We ran r2SCAN on an O atom (bonded to 1 In, 1 Ga and 1 Zn; 3.52 Å from the defect) at an O vacancy holding two H (charge 0; as two H on metals; the missing O was bonded to 2 In, 1 Ga and 1 Zn; nearest metals Ga at 1.8 Å, In at 2.2 Å, In at 2.3 Å, Zn at 2.3 Å and In at 3.6 Å) in amorphous phase of InGaZnO₄ (270 K/ps quench) (remark: such values missed their lab check; a learned potential made the glass) and found that its NQCC C_Q for ¹⁷O is -5.43 MHz and its ηQ is 0.89.